{"compound": "Cs2PdI2Br4", "space_group": "I4/mmm", "method": "r2SCAN+rVV10", "gravimetric heat capacity at constant volume (298 K) [J/g·K]": 0.232}
{"compound": "RuSeS", "space_group": "P213", "system": "at 600 K", "method": "r2SCAN", "lattice heat conductivity [W m-1 K-1]": 10, "kL (no isotope scattering) [W m-1 K-1]": 10, "lattice thermal conductivity at a crystallite size of 100 nm [W m-1 K-1]": 6.8, "phononic thermal diffusivity [mm²/s]": 4.1, "volumetric heat capacity at constant volume [MJ/(m³ K)]": 2.46, "heat-capacity-weighted mean anharmonic linewidth relative to frequency (%)": 0.74}
{"compound": "HfTi2Pd4As4", "space_group": "Pm", "method": "r2SCAN + spin-orbit coupling", "remark": "The undoped crystal's own electrons and holes change the coefficient by 10 μV/K or more up to 10²⁰ per cm³ at 300 K, up to 10²¹ at 600 K and up to 10²¹ at 900 K, and the second set's often at heavier doping and lower temperature too. Those values, of which some even have their sign reversed, hang on the overlap, and on giving electrons and holes the same relaxation time. r2SCAN can close a real gap. HSE06 gives these bands no gap", "intrinsic Seebeck coefficient along the direction of highest electrical conductivity at 300 K [μV K⁻¹]": 11, "intrinsic Seebeck coefficient along the direction of highest electrical conductivity at 600 K [μV K⁻¹]": 39, "intrinsic Seebeck coefficient along the direction of highest electrical conductivity at 900 K [μV K⁻¹]": 58, "intrinsic Seebeck coefficient along the second most conductive axis at 300 K [μV K⁻¹]": -11, "intrinsic Seebeck coefficient along the second most conductive axis at 600 K [μV K⁻¹]": 0, "intrinsic Seebeck coefficient along the second most conductive axis at 900 K [μV K⁻¹]": 14}
{"compound": "Li4TaN3", "space_group": "Ibca", "method": "r2SCAN", "hull distance [meV/atom]": 0.0, "cohesive energy (E_coh) [eV atom⁻¹]": 4.63, "ρ_calc [g/cc]": 5.00, "heat of formation with spin-orbit effects included [eV atom⁻¹]": -1.052}